Simulation summary

Al grown at 146 K and 0.5 ML/s on Al(100) under a strain of +2%
functional: PBE hop and exchange barriers with kinetic Monte Carlo
atoms swapped into the seed: 0.0 %

Rh on Rh(100), at 680 K and 3 ML/s
functional: PBE hop and exchange barriers with kinetic Monte Carlo
atoms swapped into the seed: 0.0 %

Cu grown at 635 K and 100 ML/s on Cu(100) under a strain of +2%
functional: PBE hop and exchange barriers with kinetic Monte Carlo
atoms swapped into the seed: 0.0 %

Au on Pd(100) (substrate temperature 320 K, deposition rate 0.05 ML/s)
functional: PBE hop and exchange barriers with kinetic Monte Carlo
atoms swapped into the seed: 0.0 %

Cu on the Pd(100) seed (−2% strain, 2 ML/s deposition at 400 K)
functional: PBE hop and exchange barriers with kinetic Monte Carlo
atoms swapped into the seed: 0.0 %

Ag/Ag(100) at 207 K and 0.001 ML/s
functional: PBE hop and exchange barriers with kinetic Monte Carlo
atoms swapped into the seed: 0.0 %

Pd on Pd(100), at 310 K and 0.001 ML/s
functional: PBE hop and exchange barriers with kinetic Monte Carlo
atoms swapped into the seed: 0.0 %

Pd on Rh(100) (substrate temperature 410 K, deposition rate 0.05 ML/s)
functional: PBE hop and exchange barriers with kinetic Monte Carlo
atoms swapped into the seed: 0.0 %

Ag on the Pd(100) seed (+2% strain, 100 ML/s deposition at 428 K)
functional: PBE hop and exchange barriers with kinetic Monte Carlo
atoms swapped into the seed: 0.0 %